DFT results

[LAK on r²SCAN geometries] amorphous Ga-Zn oxide (Ga:Zn = 1:1), Ga atom (bonded to 4 O; 3.59 Å from the defect) at an O vacancy (charge 0; the missing O was bonded to 2 Ga and 1 Zn; nearest metals Ga at 1.6 Å, Zn at 1.7 Å, Ga at 2.8 Å, Zn at 3.0 Å and Ga at 3.2 Å) (remark: such values missed their lab check; a learned potential made the glass): C_Q(⁷¹Ga) = -14.5 MHz
[r2SCAN meta-GGA] amorphous In-Ga oxide (In:Ga = 1:5), Ga atom (bonded to 5 O; 2.50 Å from the defect) at interstitial H (charge -1; as a hydroxyl; nearest metals Ga at 2.5 Å, Ga at 2.5 Å, Ga at 2.6 Å, Ga at 2.6 Å and Ga at 3.0 Å) (remark: such values missed their lab check; a learned potential made the glass; metals trap two of the electrons, and in HSE06 such forms are almost never as stable as charge +1): C_Q(⁷¹Ga) = 18.6 MHz, asymmetry parameter η of the electric field gradient tensor = 0.36
[LAK on r²SCAN geometries] amorphous Ga-Zn-O with Ga:Zn = 5:1, Ga atom (neighbours O at 1.82, 1.83 and 1.85 Å; H at 1.58 Å; nearest metal Ga at 3.07 Å; 1.58 Å from the defect) at an O vacancy holding one H (charge +1; as H on metal; the missing O was bonded to 3 Ga; nearest metals Ga at 1.9 Å, Ga at 2.0 Å, Ga at 2.1 Å, Ga at 3.0 Å and Ga at 3.5 Å) (remark: such values missed their lab check; a learned potential made the glass): C_Q(⁷¹Ga) = 8.4 MHz, asymmetry parameter η of the electric field gradient tensor = 0.24
[HSE06 on r²SCAN geometries] amorphous Ga-Zn-O with Ga:Zn = 2:1, Ga atom (bonded to 4 O at 1.80 to 1.91 Å), sample 3, generated by quenching, no defect introduced (remark: such values missed their lab check; a learned potential made the glass): C_Q(⁷¹Ga) = -20.8 MHz
[HSE06 on r²SCAN geometries] amorphous In-Ga-Zn-O (In:Ga:Zn = 1:4:1), Ga atom (bonded to 4 O and 1 H; to 5 O without the defect; 1.79 Å from the defect) at an O vacancy holding two H (charge 0; as two H on metals; the missing O was bonded to 3 Ga and 1 Zn; nearest metals Ga at 1.7 Å, Ga at 2.0 Å, Ga at 2.4 Å, Zn at 2.7 Å and Ga at 3.5 Å) (remark: such values missed their lab check; a learned potential made the glass): C_Q(⁷¹Ga) = 13.3 MHz
[HSE06 on r²SCAN geometries] amorphous In-Ga-Zn-O (In:Ga:Zn = 3:2:1), Ga atom (bonded to 4 O at 1.85 to 1.90 Å), sample 4, generated by quenching, no defect introduced (remark: such values missed their lab check; a learned potential made the glass): C_Q(⁷¹Ga) = 15.3 MHz
[LAK on r²SCAN geometries] amorphous In-Ga-O with In:Ga = 1:2, Ga atom (bonded to 4 O; 3.37 Å from the defect) at an O vacancy holding one H (charge -1; as H on metal; the missing O was bonded to 1 In and 3 Ga; nearest metals Ga at 1.7 Å, Ga at 1.9 Å, Ga at 2.2 Å, In at 2.5 Å and Ga at 3.4 Å) (remark: such values missed their lab check; a learned potential made the glass; it may ionize in a larger cell; metals trap two of the electrons, and in HSE06 such forms are almost never as stable as charge +1): C_Q(⁷¹Ga) = -16.1 MHz
[r2SCAN meta-GGA] amorphous In-Ga-Zn-O (In:Ga:Zn = 2:3:1), Ga atom (bonded to 4 O; 3.82 Å from the defect) at interstitial H (charge -1; as H on metal; nearest metals Zn at 1.6 Å, Zn at 1.8 Å, In at 2.6 Å, Ga at 3.1 Å and Ga at 3.4 Å) (remark: such values missed their lab check; a learned potential made the glass; usually not the lowest form at this charge; includes a lasting rearrangement of the glass): C_Q(⁷¹Ga) = -7.9 MHz, asymmetry parameter η of the electric field gradient tensor = 0.50
[HSE06 on r²SCAN geometries] amorphous In-Ga-Zn-O (In:Ga:Zn = 1:3:2), Ga atom (bonded to 4 O at 1.79 to 1.88 Å), sample 6, generated by quenching, no defect introduced (remark: such values missed their lab check; a learned potential made the glass): C_Q(⁷¹Ga) = 19.6 MHz